## amorphous SiO2 with 4.1 OH per nm², Si atom (in a molecule with no bond to the surface; bonded to N and 3 C) of intact adsorbed trimethyl(pyrrolidino)silane, coverage 0.69 per nm²
HSE06 ΔSCF on r²SCAN+rVV10 geometries results
remark: not checked against measurements; one small patch, and a learned potential made the glass; the surface is metastable, as it has a lower form; at best metastable, as a reacted form is lower
core-level Si 2p3/2 binding-energy shift (relative to Si bonded to N and 3 C in gaseous SiMe3(NC4H8)): 0.68 eV

## a single Ni adatom at an A step (with a square microfacet) of Ru(0001)
PBEsol results
remark: the same calculation in r2SCAN+rVV10 missed its lab check on metal adatoms
energy change on adsorbing a free atom at the step's foot (negative if bound): -5.661 eV

## bare Cu(111) surface, reaction triazole → C2H2N3* + H* (by N-H scission; triazole = 1,2,4-triazole), lateral cell area: 0.88 nm²
r²SCAN+rVV10 results
d_TS(N–H) of the bond cleaved in the reaction: 1.47 Å
lower bound for the imaginary normal-mode frequency of the first-order saddle point: 1261 cm⁻¹
zero-point energy correction to the transition-state energy relative to the separated reactants: -0.21 eV

## diamond cubic elemental silicon [Fd-3m], aluminum–nitrogen complex (Al_Si–N_Si), charge -1, spin 1/2, about Cs symmetry, nucleus: Si with 3 Si at 2.33 Å, with the most spin
HSE06 results
remark: the isotropic part lacks core polarization
²⁹Si Fermi contact term: -269 MHz
axial spin-dipolar term b of the ²⁹Si A-tensor (A∥ = a_iso + 2b): -58.5 MHz

## hydroxylated α-Al2O3(0001) with a bridging OH density of 15.3 nm⁻², band of the symmetric Mo-F stretch of F bonded to Mo (mixed with the bend of OH bonded to two Al; one mode per cell) at the reacting site after the step O-MoF5* + H2O → O-MoF4(OH)* + HF (earlier: MoF6 binds at O-H and loses F as HF), lateral cell size 1.4 nm²
PBEsol results
remark: not checked against measurements; the product may have lower forms; less sure, as it couples to atoms that were held; rough, from few k-points
infrared band strength per cell, summed over the two in-plane axes: 130 km/mol

## SiH4 adsorbed on Ru/Si-terminated CsCl-type RuSi(110)
optB88-vdW//rev-vdW-DF2 results
remark: the same calculation in rev-vdW-DF2 missed its lab check; some starts fell apart, so it may be short-lived
adsorption energy E_ads (negative = bound): -1.37 eV

## Hf-substituted perovskite BaTiO3 (3 Hf on Ti sites per 8 formula units), single quasirandom supercell with Cm symmetry at zero stress
DD-PBE0 on r²SCAN+rVV10 geometries results
remark: not checked against measurements
calculated band-gap energy: 4.3 eV

## AlH(CH3)I(ads) → Al(CH3)I(ads) + H(ads) on Al-terminated θ-phase CuAl2(001)
harmonic transition-state theory on r²SCAN+rVV10//rev-vdW-DF2 results
remark: the same calculation in rev-vdW-DF2 missed its lab check on barriers
log10(k_1/s⁻¹), forward step, T = 200 °C: 7.6
log10(k_1/s⁻¹), forward step, T = 300 °C: 8.6
log10(k_1/s⁻¹), forward step, T = 400 °C: 9.3
log10 of the reverse reaction rate per site in s⁻¹ at unit coverages and 300 °C: 11.4
log₁₀ of the surface reaction probability per collision from the gas phase at 300 °C: 0.0

## pristine Ir(111), O atom (bonded to H, and to 2 Ir of the surface) of intact adsorbed OH, coverage 0.98 × 10¹⁴ cm⁻²
RPBE ΔSCF on r²SCAN+rVV10 geometries results
O 1s XPS peak position on a Fermi-referenced binding-energy scale calibrated with one measured line: 530.75 eV

## F_O in amorphous In-Zn oxide (In:Zn = 2:1), fourfold oxygen site, bonds before substitution 2.11, 2.14 and 2.16 Å to In and 2.39 Å to Zn, ε_F at the CBM, ½F2 and ½O2 as references
HISS results
remark: a learned potential made the glass; not checked against measurements; one site in one model; includes a lasting rearrangement of the glass
defect formation energy, q = -1: -0.19 eV

## amorphous InGaZnO4 (cooled at 270 K/ps), O atom (bonded to 1 In and 3 Zn; 3.00 Å from the defect) at an O vacancy holding two H (charge 0; as two H on metals; the missing O was bonded to 1 In, 1 Ga and 2 Zn; nearest metals Ga at 1.8 Å, Zn at 2.0 Å, In at 2.2 Å, Zn at 2.3 Å and In at 3.6 Å)
HSE06 on r²SCAN geometries results
remark: such values missed their lab check; a learned potential made the glass
electric quadrupole coupling constant C_Q of the O-17 nucleus: 2.85 MHz

## AlCl3 adsorbed on β-Si3N4(0001) with 6.0 F and 6.0 NH per nm², coverage 0.67 per nm², intact
RPBE-D3//r²SCAN+rVV10 results
remark: not checked against measurements; counts from the monomer, though the vapour can be largely dimers
adsorption energy (negative if bound): -0.86 eV